First-principles data

Calculations on WHfS2Te2 (space group P-3m1) (at 3 GPa) with LDA yield a density of states within about 0.4 eV of the Fermi level of 0.437 states/eV per atom. Calculations on UVC2 (space group Pnma) (uniaxial [001] strain of +0.75%) with r²SCAN yield a density of states within about 0.4 eV of the Fermi level of 0.930 states/eV per atom, an energy relative to the unstrained cell of 0.652 meV/atom and a uniaxial stress, positive in tension of 2.579 GPa. Calculations on Mn2B (space group Fddd) ((100)-plane biaxial strain: +3%) with MN15-L yield a density of states within about 0.4 eV of the Fermi level of 0.989 states/eV per atom. Calculations on Ta8NiC4S8 (space group R-3m) (+1% biaxial strain in the (0001) plane, other dimensions held) with PBEsol yield a density of states within about 0.4 eV of the Fermi level of 0.336 states/eV per atom, a spin polarisation near the Fermi level of -9.42 %, a largest spin moment on one atom of 0.586 μB, an energy relative to the unstrained cell of 3.280 meV/atom and a mean in-plane stress, positive in tension of 3.611 GPa. Calculations on In2AlAs3 (space group Cmcm) with LDA+SOC yield a density of states within about 0.4 eV of the Fermi level of 0.455 states/eV per atom. Calculations on Sc6CuTeSe (space group P-62c) with HISS+SOC yield a density of states within about 0.4 eV of the Fermi level of 0.633 states/eV per atom. Calculations on TaCo5 (space group Cmmm) (ferromagnetic order) with GAM yield a density of states within about 0.4 eV of the Fermi level of 0.948 states/eV per atom, a spin polarisation near the Fermi level of -61.27 % and a largest spin moment on one atom of 1.586 μB. With PBEsol, we obtain for Pd9SnPb2 (space group P-3m1) a density of states within about 0.4 eV of the Fermi level of 0.456 states/eV per atom. Calculations on Cr4Ge2CN (space group P-3m1) (ferromagnetic order) with v2-sregTM yield a density of states within about 0.4 eV of the Fermi level of 0.753 states/eV per atom, a spin polarisation near the Fermi level of 21.86 % and a largest spin moment on one atom of 2.239 μB. With LDA, we obtain for Fe5Ru4Si3 (space group Imm2) a density of states within about 0.4 eV of the Fermi level of 0.912 states/eV per atom, a spin polarisation near the Fermi level of 10.55 % and a largest spin moment on one atom of 2.623 μB. Calculations on HfNb6C2N5 (space group Imm2) (16 GPa) with PBEsol yield a density of states within about 0.4 eV of the Fermi level of 0.395 states/eV per atom. Calculations on RuIrNi4Al2C (space group P4/mmm) with SCAN yield a density of states within about 0.4 eV of the Fermi level of 0.605 states/eV per atom. With WC, we obtain for Ti3VAl2N2 (space group P3m1) a density of states within about 0.4 eV of the Fermi level of 0.502 states/eV per atom. Calculations on CrGa (space group Pm-3m) with AM05 yield a density of states within about 0.4 eV of the Fermi level of 0.968 states/eV per atom and a largest spin moment on one atom of 2.834 μB. With v2-sregTM, we obtain for Ti2Se3Te (space group P-6m2) a density of states within about 0.4 eV of the Fermi level of 0.612 states/eV per atom. With HSE06, we obtain for Fe3Ru4Si (space group I4/mmm) a density of states within about 0.4 eV of the Fermi level of 0.520 states/eV per atom and a largest spin moment on one atom of 3.606 μB. Calculations on Fe10CoPd (space group C2/m) (uniaxial [010] strain of +2%) with r²SCAN+rVV10 yield a density of states within about 0.4 eV of the Fermi level of 0.542 states/eV per atom, a spin polarisation near the Fermi level of -52.82 % and a largest spin moment on one atom of 3.030 μB. With PBEsol, we obtain for Sc4Bi3Se (space group Cmmm) (ordering with Immm symmetry, 42% of pairs unlike) a density of states within about 0.4 eV of the Fermi level of 0.413 states/eV per atom and an energy relative to the Cmmm order of -0.001 meV/atom. Calculations on Hf3TaSiGe (space group Aem2) with HSE06 yield a density of states within about 0.4 eV of the Fermi level of 0.326 states/eV per atom. With HISS, we obtain for CrTa4NbB6 (space group P2/m) (on the lattice of CrTa4NbC6) a density of states within about 0.4 eV of the Fermi level of 0.182 states/eV per atom. Calculations on WV2CN2 (space group I4/mmm) with LDA yield a density of states within about 0.4 eV of the Fermi level of 0.781 states/eV per atom. With LDA, we obtain for FeCdGa5 (space group Ama2) (lattice parameters set to FeAl5Cd values) a density of states within about 0.4 eV of the Fermi level of 0.404 states/eV per atom. With HSE06, we obtain for Ni4V2Ge5 (space group Ibam) (uniaxial [100] strain of -1%) a density of states within about 0.4 eV of the Fermi level of 0.417 states/eV per atom. With PBEsol, we obtain for Ba2Mg6PbSi2 (space group Cm) a density of states within about 0.4 eV of the Fermi level of 0.398 states/eV per atom.